unsupported (-101) nanosheet comprising 8 cationic layers of m-HfO2 (P21/c), NH-for-O exchange at a coverage of 3 per 35 Å² on each surface by HSE06 on r2SCAN+rVV10 geometries (remark: not checked against measurements) -> surface energy (mean of both faces, relative to the crystal and free NH3 and H2O at 0 K) 2.73 J/m², energy relative to the bulk monoclinic (P21/c) phase and free NH3 and H2O at 0 K 738.5 meV per cation, energy change from the bare film (per O replaced by NH, taking up NH3 and giving off H2O, negative if favorable) 0.911 eV
(102) Rh2Si surface (Pnma), outer planes as cut: Rh/Rh/Rh/Si at depths of 0.0/0.4/0.9/1.1 Å, axes: 5.5 × 3.9 × 7.4 Å by RPBE//rev-vdW-DF2 (remark: not checked against measurements) -> surface energy (at mid-range chemical potentials) 1.73 J/m²
unsupported (001) nanosheet comprising 6 cationic layers of t-Hf0.5Zr0.5O2 (P42/nmc), indexed on a 3.6 × 3.6 × 5.2 Å cell, Hf and Zr in alternate planes, at +1.5% biaxial strain, bare, held to its symmetry by PBEsol on r2SCAN+rVV10 geometries (remark: not checked against measurements; keeps its phase only while its symmetry is held) -> surface energy (mean of both faces, relative to the equally strained crystal) 1.40 J/m², energy relative to the bulk monoclinic (P21/c) phase without strain 522.2 meV per cation, magnitude of the difference between its faces' vacuum levels 0.00 eV
a free-standing (112) film of 8 cation layers cut from tetragonal (P42/nmc) ZrO2, indexed on a 3.6 × 3.6 × 5.2 Å cell, with 3 × (O replaced by 2 F) on each face per 37 Å² cell by one-shot HSE06 on r2SCAN+rVV10 orbitals and geometries (remark: not checked against measurements; it may have no barrier to the lower form; only metastable) -> surface energy (mean of both faces, relative to the crystal and free HF and H2O at 0 K) -1.13 J/m², energy relative to the bulk monoclinic (P21/c) phase and free HF and H2O at 0 K -230.1 meV per cation, energy change from the bare film (per O replaced by 2 F, taking up HF and giving off H2O, negative if favorable) -2.107 eV, change in ionisation energy from the bare film (from the bulk band edge, mean of both faces) 3.58 eV
5-cation-layer free-standing (100) slab of C2/m θ-Al2O3, indexed with a = 11.8 Å, b = 2.9 Å, c = 5.6 Å, no adsorbates by r2SCAN on r2SCAN+rVV10 geometries (remark: not checked against measurements) -> surface energy (mean of both faces) 1.12 J/m², energy relative to the bulk α (corundum, R-3c) phase 283.3 meV per cation, energy of the crystal that it was cut from relative to the bulk α (corundum, R-3c) phase 54.6 meV per cation, magnitude of the difference between its faces' vacuum levels 2.64 eV
(111) AlCu surface (C2/m), outer planes as cut: AlCu/Cu/Al2/Cu2 at depths of 0.0/0.3/1.1/1.4 Å, axes: 12.1 × 4.1 × 6.9 Å by RPBE//rev-vdW-DF2 (remark: not checked against measurements) -> surface energy 1.25 J/m²
(10-11) Al5W surface (P6_322), outer planes as cut: Al/Al/Al/Al at depths of 0.0/0.3/0.7/1.0 Å by rev-vdW-DF2 (remark: not checked against measurements) -> surface energy (at mid-range chemical potentials) 1.54 J/m², surface energy (Al-poor limit) 1.64 J/m², surface energy (Al-rich limit) 1.44 J/m²
(553) NiSi2 surface, fluorite structure, unreconstructed, terrace ending in a whole Si-Ni-Si layer, vicinal to (111), second lowest-energy edge termination in PBEsol at midway chemical potentials, whose least coordinated atom is Ni with 4 neighbours, with 1 fewer Si atom per period than the crystal and its terraces would have by LDA on rescaled PBEsol geometries (remark: not checked against measurements) -> surface energy (chemical potentials midway between the pure elements' limits) 1.52 J/m²
Mo (Im-3m), (7 7 -2)-oriented surface, off-cut from (110), not reconstructed by LDA on rescaled PBEsol geometries (remark: not checked against measurements) -> surface energy 3.44 J/m²
substrate-free TiO2 film (tetragonal rutile, P42/mnm) with (001) orientation and 7 layers of cations, bare surfaces by one-shot HSE06 on r2SCAN+rVV10 orbitals and geometries (remark: not checked against measurements) -> surface energy (mean of both faces) 1.57 J/m²